Computed values

BLYP+D3 run on aluminium thiophosphate (AlPS₄) (C2/m), two-dimensional crystal, thickness 1 layer finished: ionization energy = 5.66 eV
HSE run on RbLiZnO2 (I-4m2), (100) surface, 5.2 Å film finished: ionization energy = 4.34 eV
r²SCAN run on perovskite SrIrO3 (Pnma), (001) surface, 11.0 Å film finished: ionization energy = 5.12 eV
r2SCAN+D3(BJ) run on Sr2SeBr2, S substituting for Br in a sheet, 1 in 14 (remark: doubtful) finished: ionization energy = 6.93 eV
HSE run on SiSn (C2), (100) surface, 8.5 Å film, hydrogen-capped finished: ionization energy = 5.28 eV
r²SCAN run on BeZn₂Te₃ (P3m1), (112̄0) surface, 8.4-Å-thick slab finished: ionization energy = 5.51 eV
LDA run on SrCu2SiS4 (I-42m), (100) surface, 15.3 Å film finished: ionization energy = 4.87 eV
r²SCAN run on Sr₂NiO₃Cl, (100) slab, t ≈ 8 Å, outermost Ni atoms replaced with Mn finished: ionization energy = 4.21 eV